{"compound": "HfO₂ (polar orthorhombic Pca2₁) doped with Yb on 12.5% of the cation sublattice and charge-balanced by vacancies on 3.12% of O sites", "system": "cell and ions relaxed to zero stress, single Hf₂₈Yb₄O₆₂ SQS cell", "method": "HSE06", "remark": "not checked against measurements", "a lattice parameter [Å]": 5.250, "cell parameter b [Å]": 5.066, "c-axis length [Å]": 5.115}
{"compound": "V_O defect in amorphous In-Ga oxide, In/Ga = 2/1", "system": "E_F − E_CBM = 0, Δμ = 0 with respect to ½O₂", "method": "DD-PBE0", "remark": "a learned potential made the glass; not checked against measurements", "standard deviation across samples of the minimum formation energy plus long-range diffusion barrier, charge +2 [eV]": 0.34}
{"compound": "α-Al2O3", "space_group": "R-3c", "system": "C on Al's site next to C on Al's site, charge -2", "method": "r²SCAN", "remark": "such values missed their lab check", "O 1s ΔBE (initial state, defective minus perfect crystal, 2-atom average at 1.7 Å from the defect center) [eV]": 0.21, "O 1s ΔBE (initial state, defective minus perfect crystal, 2-atom average at 1.9 Å from the defect center) [eV]": 1.28, "O 1s ΔBE (initial state, defective minus perfect crystal, 2-atom average at 2.7 Å from the defect center) [eV]": -2.26, "O 1s ΔBE (initial state, defective minus perfect crystal, 2-atom average at 3.0 Å from the defect center) [eV]": -1.65, "O 1s ΔBE (initial state, defective minus perfect crystal, 2-atom average at 3.2 Å from the defect center) [eV]": -2.04}
{"compound": "gaseous 1,1-dimethylhydrazine (Me2NNH2)", "system": "N atom (bonded to N and 2 C), isolated molecule", "method": "RPBE ΔSCF on r2SCAN+rVV10 geometries", "N 1s BE (vs. E_vac, one-point calibration to experiment) [eV]": 405.53, "XPS chemical shift of N 1s vs. N bonded to 3 H in NH₃(g) [eV]": 0.01}
{"compound": "N_O in a-InGaZnO₄", "system": "defect charge -1, nitride anion with one Zn–N bond of 1.92 Å and three In–N bonds of 2.04, 2.12 and 2.15 Å", "method": "r²SCAN", "remark": "a learned potential made the glass", "highest harmonic LVM wavenumber of the defect in a rigid host [cm-1]": 718, "Bader partial charge on that nitrogen [e]": -1.54}
{"compound": "reaction 8 Al(CH3CH(CH2)CH3)3(g) + RuCl2(CO)3(g) → RuAl6(s) + 2 AlCl(g) + 12 CH3CH(CH3)CH3(g) + 12 CH3C(CH2)CH3(g) + 3 CO(g)", "method": "optB88-vdW//rev-vdW-DF2", "remark": "this method missed its lab check, putting depositions too far uphill", "electronic reaction energy ΔE_r [eV]": 1.75, "thermodynamic driving force as ΔG of reaction at 200 °C, each gas at 1 bar [eV]": -13.34, "thermodynamic driving force as ΔG of reaction at 300 °C, each gas at 1 bar [eV]": -16.29, "thermodynamic driving force as ΔG of reaction at 400 °C, each gas at 1 bar [eV]": -19.19}
{"compound": "isolated neutral Ti–Pd diatomic system", "system": "pair energy minus the sum of the isolated-atom energies, lowest state found", "method": "scalar-relativistic PBE0", "remark": "not checked against measurements", "pair potential V(r) at r = 2 Å [eV]": -1.895}
{"compound": "bare Co(0001) slab", "system": "tricarbonyl(trimethylenemethane)ruthenium adsorbed on a full inhibitor layer of aniline (bound by aniline → C6H6N* + ½ H2; 2.0 per nm²), less one molecule per cell,, 1.47 nm² surface unit cell", "method": "transition-state theory on r2SCAN+rVV10", "remark": "not checked against measurements; with estimated vibrations", "activation energy of non-dissociative desorption at 250 °C (Arrhenius) [eV]": 0.69, "log10 of the pre-exponential factor for molecular desorption in s⁻¹ at 250 °C": 18.2, "decadic logarithm of the molecular desorption rate constant in s⁻¹ at 150 °C": 10.0, "decadic logarithm of the molecular desorption rate constant in s⁻¹ at 250 °C": 11.6, "decadic logarithm of the molecular desorption rate constant in s⁻¹ at 350 °C": 12.6}
{"compound": "half-Heusler LiInSn", "system": "r2SCAN-relaxed structure", "method": "HSE06 + Boltzmann transport with a constant mean free path", "remark": "not checked against measurements; its Fermi surface is small, so slight doping could change this greatly", "Δρ_⊥/ρ_0 (orbital, averaged over three axes, Bλ = 100 T·nm) [%]": 15, "Δρ_⊥/ρ_0 (orbital, averaged over three axes, Bλ = 1000 T·nm) [%]": 540, "longitudinal orbital MR (three-axis average, field × mean free path = 100 T nm) [%]": 12, "longitudinal orbital MR (three-axis average, field × mean free path = 1000 T nm) [%]": 170}
{"compound": "amorphous In-Ga-Zn oxide (In:Ga:Zn = 2:3:1)", "system": "Ga atom (neighbours O at 1.82, 1.84, 1.86 and 1.89 Å; nearest metal Zn at 2.87 Å; 2.94 Å from the defect) at interstitial H (charge +1; as a hydroxyl; nearest metals Ga at 2.4 Å, Ga at 2.7 Å, In at 2.7 Å, Zn at 2.8 Å and Ga at 2.9 Å)", "method": "r²SCAN", "remark": "not checked against measurements; a learned potential made the glass; without the cell's charged background, about 0.2 eV higher per unit of positive charge; with the core hole its sign may differ", "ΔE_B(Ga 1s, initial state) with respect to the pristine-film Ga average [eV]": -0.15, "initial-state contribution to the Ga 1s binding energy shift, referenced to the same atom with no defect present [eV]": 0.30}
{"compound": "a free-standing (100) film of 6 cation layers cut from rutile (P42/mnm) TiO2", "system": "2×2 cell, with 2 × (O added as a peroxide) on each face per 54 Å² cell", "method": "r2SCAN+rVV10", "remark": "not checked against measurements", "surface excess stress parallel to the cell edge of length 5.90 Å (positive values indicate tension) [N/m]": 2.72, "surface stress perpendicular to the 5.90 Å cell edge (tensile positive) [N/m]": -0.25, "absolute value of the shear surface stress τ_xy with x parallel to the 5.90 Å lattice vector [N/m]": 0.00}
{"compound": "bare Ru(0001) slab", "system": "tricarbonyl(1,3-cyclohexadiene)ruthenium adsorbed on a full inhibitor layer of (dimethylamino)trimethylsilane (bound by SiMe3(NMe2) → SiC5H14N* + ½ H2; 1.9 per nm²), less one molecule per cell,, 1.57 nm² surface unit cell", "method": "optB88-vdW//r2SCAN+rVV10", "remark": "not checked against measurements; the inhibitors move aside, over an unknown barrier", "ΔE_ads for the molecularly adsorbed state (negative = stable) [eV]": -3.37}
{"compound": "D023 Al₃Zr", "system": "ZrAl3 prototype, tI16", "method": "HSE06", "remark": "not checked against measurements", "spin-summed Fermi surface area [Å⁻²]": 15.7, "average Fermi velocity [×10⁵ m/s]": 8.69, "g(E_F), electronic density of states per atom at the Fermi level [states/(eV atom)]": 0.209}
{"compound": "TiN", "space_group": "Fm-3m, No. 225", "system": "isolated [100] wire in vacuum, 0.59 nm in diameter,, 12 atoms per unit cell, composition Ti₆N₆", "method": "RPBE on rescaled r2SCAN geometries", "g(E_F), electronic density of states per atom at the Fermi level [states/(eV atom)]": 0.520}
{"compound": "H-covered InP(001)-2×2", "system": "reaction GaCH3(g) + H* → GaH(CH3)* (insertion in a surface bond) at a surface P atom, one H on each dimer, 1.39 nm² cell", "method": "r2SCAN+rVV10", "transition-state interatomic distance of the Ga–P bond made in the reaction [Å]": 3.21, "transition-state interatomic distance of the Ga–H bond made in the reaction [Å]": 1.75, "d(P–H) at the TS (bond cleaved) [Å]": 1.74, "lower bound on ν_imag at the transition state [cm-1]": 493}
{"compound": "cleavage of the Si–Si bond in the Si cluster model Si(SiH₃)₂(OH)-SiH₃ by aqueous HF₂⁻", "system": "3 additional explicit water molecules, 1 M etchant, associative pathway, not the lowest path found", "method": "r2SCAN-D4/SMD//B3LYP-D4", "remark": "this method missed its lab check", "Δ‡G at 25 °C (greatest increase from the reactants or any preceding local minimum) [kJ/mol]": 80.4}